{"compound": "θ-Al₂O₃", "space_group": "C2/m", "system": "(Mg_{Al}–Hᵢ) defect complex", "method": "r2SCAN", "metastable (0/1−) level relative to the valence band maximum [eV]": 5.08, "metastable (1−/2−) level relative to the valence band maximum [eV]": 3.11}
{"compound": "monoclinic O₂Zr", "space_group": "P2₁/c", "system": "(Mg_{Zr}–N_{O}) defect complex", "method": "HSE06", "remark": "Mg_Zr–N_O(+5) has rearranged away from the named sites; Mg_Zr–N_O(+5) may not be converged", "metastable (5+/4+) level relative to the valence band maximum [eV]": 1.83, "metastable (5+/4+) level's depth below the conduction band minimum [eV]": 3.38}
{"compound": "monoclinic HfO₂", "system": "(N_{O}–Y_{Hf}) defect complex", "method": "r2SCAN", "metastable (0/1−) level relative to the valence band maximum [eV]": 1.11, "metastable (1−/2−) level relative to the valence band maximum [eV]": 1.31}
{"compound": "wurtzite GaN", "system": "(Al_{Ga}–Fᵢ) defect complex", "method": "HSE06", "remark": "Al_Ga–F_i can rearrange into a lower defect", "metastable (1+/0) level relative to the valence band maximum [eV]": 0.74, "metastable (1+/0) level's depth below the conduction band minimum [eV]": 2.46, "metastable (0/1−) level relative to the valence band maximum [eV]": 0.68, "metastable (0/1−) level's depth below the conduction band minimum [eV]": 2.52}
{"compound": "ordered Hf₀.₅Zr₀.₅O₂", "space_group": "Pc", "system": "(Mg_{Hf}–W_{Hf}) defect complex, alloy in an ordered configuration", "method": "PBE0", "remark": "some electrons of Mg_Hf–W_Hf(-5) may be the host's own; Mg_Hf–W_Hf(-5) may not be converged", "metastable (4−/5−) level relative to the valence band maximum [eV]": 5.64}